Simulation summary

MACE-MPA-0 (machine-learned potential) predicts that MnNiV2O7 in C2 (-4.5% uniaxial strain along [001]) (remark: not the ground state) has a cell volume per atom of 12.7 Å3/atom.
GGA-PBEsol predicts that HfCo2Ga in #221 has an E_form of -0.42 eV/atom.
r²SCAN gives Ca4PS2Cl in #139 a hole effective mass m_h* harmonically averaged over directions of 0.629 m_0, a G_H of 37.11 GPa, a Hill-averaged Young's modulus of 90.16 GPa, a stiffness matrix element C11 of 127.3 GPa and a stiffness matrix element C12 of 21.34 GPa.
HSE06+D3 predicts that C14H12F4I2N2 in P21/c has a computed smallest valence-to-conduction band gap at the same k-point of 4.439 eV.
In experiments on unstrained Ga2Se3 (β, Cc), the band gap is 1.98 eV (300 K, electrical). HSE gives β-Ga2Se3 in Cc (+0.5% uniaxial strain along [010]) a computed smallest valence-to-conduction band gap at the same k-point of 2.123 eV, an energy relative to the unstrained structure of 0.043 meV atom⁻¹ and an applied uniaxial stress (σ > 0 for tension) of 0.218 GPa.
HSE gives HfNb3N2 in #99 (remark: without LO-TO splitting) a top zone-centre optical mode of 671 cm^-1.
rev-vdW-DF2 predicts that WSn2PtS8 in #10 has a cell volume per atom of 20.8 Å3/atom.
r²SCAN predicts that CdBr2 in I-42d has a m_e* of 0.38 m_0.